{"formula": "LaPtAs", "sg": "P-6m2", "xc": "DFT (PBEsol)", "remark": "without LO-TO splitting", "top zone-centre optical mode [1/cm]": 204}
{"formula": "AuCuIn", "case": "thin film exposing the (001) face, thickness: approx. 14 Å, indexing: ordered cell, substitution: Sn for outermost In", "xc": "r2SCAN meta-GGA", "remark": "doubtful", "density of electronic states g(E) within roughly 0.2 eV on either side of the Fermi level [states/eV per atom]": 0.381}